According to ωB97M-V//ωB97X-D3(BJ), gaseous W(CO)5(OH2) (name: aquapentacarbonyltungsten) (remark: not checked against measurements; far from the other functionals) has a first vertical ionization energy of 7.49 eV and an adiabatic ionization energy (AIE) of 7.18 eV.
According to B2GP-PLYP-D3(BJ)//ωB97X-D3(BJ), gaseous NbO2Cl (name: chlorodioxoniobium) (remark: not checked against measurements; spin-contaminated) has a first vertical ionization energy of 11.48 eV.
At the B2GP-PLYP-D3(BJ)//ωB97X-D3(BJ) level, gaseous Ti(C5Me5)(OMe)2 (name: dimethoxo(pentamethylcyclopentadienyl)titanium) (remark: not checked against measurements) shows a first vertical ionization energy of 5.73 eV and an adiabatic ionization energy (AIE) of 5.62 eV.
According to B2GP-PLYP-D3(BJ)//ωB97X-D3(BJ), gaseous Ga(NHMe) (name: (methylamido)gallium) has a first vertical ionization energy of 8.51 eV.
At the PBE0-D3(BJ)//ωB97X-D3(BJ) level, gaseous AuMe(CNMe) (name: methyl(methyl isocyanide)gold) (remark: not checked against measurements) shows a first vertical ionization energy of 8.45 eV, an adiabatic ionization energy (AIE) of 8.26 eV, an electron affinity (adiabatic) of 0.15 eV and a vertical detachment energy of the anion of 1.17 eV.
According to B2GP-PLYP-D3(BJ)//ωB97X-D3(BJ), gaseous SiF3(NMe2) (name: (dimethylamino)trifluorosilane) (remark: not checked against measurements) has a first vertical ionization energy of 9.57 eV and an adiabatic ionization energy (AIE) of 8.94 eV.
At the CCSD(T)//ωB97X-D3(BJ) level, gaseous HfCl3(NH3) (name: amminetrichlorohafnium) (remark: not checked against measurements) shows a first vertical ionization energy of 6.81 eV, an adiabatic ionization energy (AIE) of 5.87 eV, a vertical electron affinity (VEA) of 0.80 eV, an electron affinity (adiabatic) of 1.11 eV and a vertical detachment energy of the anion of 1.35 eV.
According to ωB97M-V//ωB97X-D3(BJ), gaseous PtCl3 (name: platinum trichloride) (remark: not checked against measurements) has a first vertical ionization energy of 10.54 eV, an adiabatic ionization energy (AIE) of 10.10 eV, a vertical electron affinity (VEA) of 4.08 eV, an electron affinity (adiabatic) of 4.27 eV and a vertical detachment energy of the anion of 4.39 eV.
At the B2GP-PLYP-D3(BJ)//ωB97X-D3(BJ) level, gaseous PCl2(NHMe) (name: dichloro(methylamino)phosphine) (remark: not checked against measurements) shows a first vertical ionization energy of 9.80 eV, an adiabatic ionization energy (AIE) of 8.75 eV, an adiabatic electron affinity EA_ad (anion fragments into a weakly bound complex) of 1.04 eV and a VDE (anion optimizes to a loose complex of fragments) of 3.57 eV.
According to PBE0-D3(BJ)//ωB97X-D3(BJ), gaseous Ti(SH)3 (name: tris(sulfanyl)titanium) (remark: not checked against measurements) has a first vertical ionization energy of 8.16 eV, an adiabatic ionization energy (AIE) of 7.81 eV, a vertical electron affinity (VEA) of 1.40 eV, an electron affinity (adiabatic) of 1.83 eV and a vertical detachment energy of the anion of 2.16 eV.
At the PBE0-D3(BJ)//ωB97X-D3(BJ) level, gaseous Hacnac (name: 4-methylamino-3-penten-2-one) shows a first vertical ionization energy of 7.75 eV and an adiabatic ionization energy (AIE) of 7.54 eV.
According to r2SCAN-D4//ωB97X-D3(BJ), gaseous iPrOH (name: isopropanol) (remark: this method's mean absolute error is over its lab check's limit) has a first vertical ionization energy of 10.03 eV.
At the B2GP-PLYP-D3(BJ)//ωB97X-D3(BJ) level, gaseous HfCpBr2 (name: dibromo(cyclopentadienyl)hafnium) (remark: not checked against measurements) shows a first vertical ionization energy of 6.70 eV, an adiabatic ionization energy (AIE) of 6.64 eV and a vertical electron affinity (VEA) of 0.74 eV.
According to r2SCAN-D4//ωB97X-D3(BJ), gaseous Zn(EtCp) (name: (ethylcyclopentadienyl)zinc) (remark: not checked against measurements) has a first vertical ionization energy of 7.88 eV, an adiabatic ionization energy (AIE) of 7.53 eV, a vertical electron affinity (VEA) of 1.18 eV, an adiabatic electron affinity EA_ad (anion fragments into a weakly bound complex) of 1.74 eV and a VDE (anion optimizes to a loose complex of fragments) of 2.57 eV.
According to ωB97M-V//ωB97X-D3(BJ), gaseous CoI(CO)3 (name: tricarbonyliodocobalt) (remark: not checked against measurements; a ground state's spin is unsure; spin-contaminated) has a first vertical ionization energy of 8.32 eV.
According to r2SCAN-D4//ωB97X-D3(BJ), gaseous Zn(OH)(iPr-amd) (name: (N,N'-diisopropylacetamidinato)(hydroxo)zinc) (remark: not checked against measurements) has a first vertical ionization energy of 7.39 eV and an adiabatic ionization energy (AIE) of 7.19 eV.